Calculated properties

| Crystal | System | Functional | Remark | Result |
|---|---|---|---|---|
| nitrogen vacancy with an added fluorine atom near the interface of Si3N4 deposited on the polar faces of GaN | 1.5 Å from the Ga-face GaN (0001) interface (interface 1) into the amorphous Si3N4 | hybrid DFT (HSE06) | one site in one model | total spin magnetization in charge state 0 0.00 μ_B; minimum bond length at the F atom (F–Si bond), charge state 0 1.843 Å; IAO charge of the F atom, charge state 0 -0.48 e |
| regular Si atom (as a self-trapping site) near the interface of amorphous SiO2 on amorphous InGaZnO4 (model 2) | 4-coordinated site (all O) in amorphous SiO2, 5.5 Å away from interface 1 | hybrid DFT (HSE06) | one site in one model | total spin magnetization in charge state 0 0.00 μ_B |